AlIn<sub>4</sub>As<sub>5</sub> in #8, neutral point defect Li<sub>i</sub>, 30-atom cell by DFT-r2SCAN -> calculated widest band gap in the vicinity of the Fermi level 0.490 eV, calculated electronic gap between occupied and empty levels 0.000 eV
2H-barium nickel trioxide, Mo$_\text{Ni}$ center, 25% Mo doping by MN15 -> calculated widest band gap in the vicinity of the Fermi level 4.527 eV, calculated electronic gap between occupied and empty levels 4.527 eV, net spin magnetic moment per cell 2 Bohr magnetons, highest spin magnetic moment among all atomic sites 1.531 Bohr magnetons
Ga2S2Te in I41md, Sn substituting for S, 1 in 16 by r2SCAN+rVV10 -> calculated widest band gap in the vicinity of the Fermi level 1.343 eV, calculated electronic gap between occupied and empty levels 1.343 eV
Al<sub>3</sub>Ga<sub>4</sub>N<sub>7</sub> in #8, point defect In<sub>Ga</sub> (site 4 of 4), 1 in 8 by DD-PBE0 -> calculated widest band gap in the vicinity of the Fermi level 3.958 eV, calculated electronic gap between occupied and empty levels 3.958 eV